First-principles data

compound & functional & remark & result \\
\hline
WS2/SnSe vdW heterojunction & HSE06 with r2SCAN's spin-orbit shift & - & calculated band gap Eg of SnSe 1.510 eV; calculated band gap Eg of WS2 2.044 eV \\
Mo0.25W0.75Se2/HfSe2 vdW heterojunction & HSE06 with r2SCAN's spin-orbit shift & - & calculated band gap Eg of HfSe2 1.132 eV; calculated band gap Eg of Mo0.25W0.75Se2 1.741 eV \\
HfSe3/phosphorene vdW heterojunction & HSE06 with r2SCAN's spin-orbit shift & - & calculated band gap Eg of phosphorene 1.554 eV; calculated band gap Eg of HfSe3 1.053 eV \\
MoO3/MoSi2N4 vdW heterojunction & HSE06 with r2SCAN's spin-orbit shift & unreliable, as it has next to no gap & calculated band gap Eg of MoSi2N4 2.396 eV; calculated band gap Eg of MoO3 3.037 eV \\
WSe2/SnS vdW heterojunction & HSE06 with r2SCAN's spin-orbit shift & - & calculated band gap Eg of SnS 2.126 eV; calculated band gap Eg of WSe2 1.720 eV \\
HfSSe/Sb2Te3 vdW heterojunction & HSE06 with r2SCAN's spin-orbit shift & - & calculated band gap Eg of Sb2Te3 0.718 eV; calculated band gap Eg of HfSSe 1.411 eV \\
ZrS3 on HfNBr & HSE06 with r2SCAN's spin-orbit shift & - & calculated band gap Eg of HfNBr 2.972 eV; calculated band gap Eg of ZrS3 2.013 eV \\
Mo0.25W0.75Se2/WS2 vdW heterojunction & HSE06 with r2SCAN's spin-orbit shift & - & calculated band gap Eg of WS2 2.044 eV; calculated band gap Eg of Mo0.25W0.75Se2 1.741 eV \\
PtSSe/HfNI vdW heterojunction & HSE06 with r2SCAN's spin-orbit shift & - & calculated band gap Eg of HfNI 1.367 eV; calculated band gap Eg of PtSSe 2.111 eV \\
WSe2/GeH vdW heterojunction & HSE06 with r2SCAN's spin-orbit shift & - & calculated band gap Eg of GeH 1.952 eV; calculated band gap Eg of WSe2 1.720 eV \\
PtSe2 on In2Se3-tet & HSE06 with r2SCAN's spin-orbit shift & - & calculated band gap Eg of In2Se3-tet 1.504 eV; calculated band gap Eg of PtSe2 1.741 eV \\
GaS/HfSSe vdW heterojunction & HSE06 with r2SCAN's spin-orbit shift & - & calculated band gap Eg of HfSSe 1.411 eV; calculated band gap Eg of GaS 3.297 eV \\
PdS2/ZrSeS vdW heterojunction & HSE06 with r2SCAN's spin-orbit shift & - & calculated band gap Eg of ZrSeS 1.376 eV; calculated band gap Eg of PdS2 2.214 eV \\
PdS2/WSe2 vdW heterojunction & HSE06 with r2SCAN's spin-orbit shift & - & calculated band gap Eg of WSe2 1.720 eV; calculated band gap Eg of PdS2 2.214 eV \\
HfSSe/Mo0.25W0.75Se2 vdW heterojunction & HSE06 with r2SCAN's spin-orbit shift & - & calculated band gap Eg of Mo0.25W0.75Se2 1.741 eV; calculated band gap Eg of HfSSe 1.411 eV \\
PtTeS/MoSe2 vdW heterojunction & HSE06 with r2SCAN's spin-orbit shift & - & calculated band gap Eg of MoSe2 1.795 eV; calculated band gap Eg of PtTeS 1.230 eV \\
ZnPS3 on ZrSSe & HSE06 with r2SCAN's spin-orbit shift & - & calculated band gap Eg of ZrSSe 1.376 eV; calculated band gap Eg of ZnPS3 3.430 eV \\
WS2/Cu2WS4 vdW heterojunction & HSE06 with r2SCAN's spin-orbit shift & - & calculated band gap Eg of Cu2WS4 2.485 eV; calculated band gap Eg of WS2 2.044 eV \\
PtTeS/WSe2 vdW heterojunction & HSE06 with r2SCAN's spin-orbit shift & unreliable, as it has next to no gap & calculated band gap Eg of WSe2 1.720 eV; calculated band gap Eg of PtTeS 1.230 eV \\
MoTe2/InSe vdW heterojunction & HSE06 with r2SCAN's spin-orbit shift & - & calculated band gap Eg of InSe 2.388 eV; calculated band gap Eg of MoTe2 1.367 eV \\
WSTe/ZrS2 vdW heterojunction & HSE06 with r2SCAN's spin-orbit shift & unreliable, as it has next to no gap & calculated band gap Eg of ZrS2 1.981 eV; calculated band gap Eg of WSTe 1.649 eV \\